{"formula": "gaseous SnO(OH)2⁻", "case": "doublet, anion of: dihydroxooxotin", "xc": "ωB97X-D3(BJ)", "net Hirshfeld charge on the Sn atom [e]": 0.28, "Hirshfeld charge of the monatomic O ligand on the Sn center [e]": -0.58, "q_min (Hirshfeld, one OH ligand) [e]": -0.35, "highest net Hirshfeld charge of any hydroxido ligand [e]": -0.34, "Hirshfeld spin density on Sn": 0.43, "spin population (Hirshfeld) of the terminal oxygen attached to the central tin": 0.44}
{"formula": "alpha-quartz silicon dioxide", "sg": "P3_221, No. 154", "case": "Ag_i center, lowest formation energy configuration for each q", "xc": "DD-r²SCAN", "remark": "not checked against measurements", "charge-state transition level (2+/1+) referenced to the VBM [eV]": 1.60, "∂(ε(+2/+1) − E_VBM)/∂P [meV/GPa]": 81, "shift per unit pressure of the (+2/+1) trap depth measured from the conduction band edge, EC − ET [meV/GPa]": 48}
{"formula": "wurtzite GaN doped with 33.3% Gd on the cation sites", "case": "(0001) layer biaxially strained by +3%, one quasi-random Ga32Gd16N48 structure, one polar domain", "xc": "DFT-PBEsol", "remark": "the same calculation in r2SCAN+rVV10 missed its lab check", "effective d33 of a film clamped by its substrate, along the film normal [pm/V]": 11.06}
{"formula": "rearranged bare monoclinic HfO2(001) after adsorption of 0.9 HF/nm²", "case": "1.05 nm² slab cell", "xc": "r²SCAN+rVV10", "q_H from Bader charge analysis, averaged over added H with 1 O in the first coordination shell [e]": 0.66, "mean H-O bond length for added hydrogen bonded to 1 O [Å]": 0.974}